DFT results

formula; space group; case; method; remark; result
Ta3PbS6; P63/mcm; Sb substituting for Ta (site 1 of 2), 1 in 12; r2SCAN+rVV10+SOC; -; DOS near EF (about ±0.4 eV) 0.300 states/eV per atom
(010) RbHS surface; P2_1/m; 10.1 Å slab; HSE12s; -; theoretical band gap 3.92 eV
Fe9S8; Fm-3m; -; SevenNet-l3i5 (machine-learned potential); -; "isotropic Poisson ratio (VRH) 0.467; longitudinal acoustic velocity (polycrystalline average) 5.661 km s⁻¹; transverse acoustic velocity vT in polycrystalline form 1.400 km s⁻¹; Debye temperature from elastic wave velocities 197.3 K"
(10-11) CoCu surface; R-3m; 8.5 Å slab; r2SCAN; -; surface energy per unit area 2.18 J m⁻²
beta-GaSe; -; Li_Ga, substitution level 1/16; r2SCAN+D3(BJ); doubtful: it includes the strain energy of another functional's geometry; energy of substitution 0.70 eV
ordered Mg0.25Zn0.5Hg0.25Te; I-4; -; SCAN+rVV10; -; CBM effective mass 0.09 m_0
Cr2PdTe6; -; neutral Cr vacancy in a sheet, 36-atom cell, from the pure elements; r2SCAN+rVV10; doubtful: it includes the strain energy of another functional's geometry; formation energy 2.53 eV
(11-20) ordered Hg0.8Zn0.2Se0.4Te0.6 surface; R3m; 8.9 Å slab; LDA; -; ionization energy 5.28 eV